Sn2Ti2TeS3Se4 (space group No. 1) was studied in DFT (PBEsol), where its bulk modulus B equals 15 GPa.
Within B3PW91, AgCu2PS4 (space group Pmn21) (+1.6% biaxial strain in the (001) plane, other dimensions held) is found to have a computed energy gap of 2.67 eV.